compound; symmetry; method; band gap calculated with r2SCAN including spin-orbit coupling [eV]
In5SnSb3Te; P1, triclinic; r²SCAN with spin-orbit coupling; 0.10